Computed values

GaAl₃As₃P [Pmm2]
functional: DFT-PBEsol
lowest Γ-point phonon frequency excluding acoustic modes (imaginary reported as negative): 72.51 cm-1
average κL at 300 K: 29.26 W/m-K
Tr(κL)/3 at 300 K with zero isotopic mass variance: 29.51 W/m-K

α-silver gallium oxide [R-3m], -1% axial strain in the [11-20] direction
functional: DFT-HSE06
lowest Γ-point phonon frequency excluding acoustic modes (imaginary reported as negative): 80.59 cm-1

rock-salt TiC [Fm-3m], -0.75% uniaxial strain along [001]
functional: DFT-PBEsol
lowest Γ-point phonon frequency excluding acoustic modes (imaginary reported as negative): 537.7 cm-1
phonon-limited in-plane resistivity ρab at 300 K: 12.33 uOhm cm
ρc (phonon-limited, 300 K): 12.01 uOhm cm
λ: 0.195
mean free path of electrons at 300 K: 22.15 nm
experiment: unstrained TiC (Fm-3m): resistivity 50 μΩ cm (293 K), resistivity 52 μΩ cm

KSnS3 [P-1], -3% biaxial strain in the (001) plane
functional: DFT-PBEsol
lowest Γ-point phonon frequency excluding acoustic modes (imaginary reported as negative): 62.18 cm-1